DFT results

According to OFR2, Au₂N₄TeSe (space group P1) (remark: doubtful: it includes the strain energy of another functional's geometry) has a mixing energy relative to AuN$_{2}$Te and AuN$_{2}$Se in the P$\bar{1}$ structure of 1.624 meV atom⁻¹.